Simulation summary

MgZn3Se4 in P-43m, Nb on Mg's site, an ordered alloy by r²SCAN with HSE06 band edges => maximum stable charge state, q_max 3 e, lowest stable defect charge state 0.00 e
monoclinic hafnium dioxide, Cu(i)-La(Hf), charge -2, atom: Hf with 7 O at 2.12 to 2.29 Å and 1 Cu at 2.58 Å, 2.6 Å from the defect by PBEsol ΔSCF on r²SCAN geometries (remark: such values missed their lab check, which had only other elements; the frozen core may make Hf's shifts 10 to 20% too large) => ΔBE(Hf 4f) vs. defect-free bulk -1.12 eV